Computed values

r2SCAN + SOC predicts that Rb4ZnBi2 (No. 166) has a valence-band spin splitting Δv of 0.00 meV, an α (VB spin splitting) of 0.00 eV Å, a CB spin splitting of 0.00 meV and a conduction-band spin-splitting coefficient α of 0.00 eV Å.
r2SCAN + SOC predicts that K3TaO4 (No. 121) has a valence-band spin splitting Δv of 0.00 meV and a CB spin splitting of 0.00 meV.
r2SCAN + SOC gives SnNb2O6 (No. 160) a valence-band spin splitting Δv of 0.00 meV and a CB spin splitting of 26 meV.
r2SCAN + SOC predicts that K3TlBi2S6 (C2/m) has a valence-band spin splitting Δv of 0.00 meV, an α (VB spin splitting) of 0.00 eV Å, a CB spin splitting of 0.00 meV and a conduction-band spin-splitting coefficient α of 0.00 eV Å.
r2SCAN + SOC gives Ba4GeSi (No. 166) a valence-band spin splitting Δv of 0.00 meV, an α (VB spin splitting) of 0.00 eV Å, a CB spin splitting of 0.00 meV and a conduction-band spin-splitting coefficient α of 0.00 eV Å.
r2SCAN + SOC predicts that CsAcF4 (No. 123) has a valence-band spin splitting Δv of 0.00 meV, an α (VB spin splitting) of 0.00 eV Å, a CB spin splitting of 0.00 meV and a conduction-band spin-splitting coefficient α of 0.00 eV Å.
r2SCAN + SOC gives WO2F2 (No. 26) a valence-band spin splitting Δv of 0.00 meV, a CB spin splitting of 120 meV and a conduction-band spin-splitting coefficient α of 0.74 eV Å.
r2SCAN + SOC predicts that Rb2CdBr2Cl2 (No. 139) has a valence-band spin splitting Δv of 0.00 meV, an α (VB spin splitting) of 0.00 eV Å, a CB spin splitting of 0.00 meV and a conduction-band spin-splitting coefficient α of 0.00 eV Å.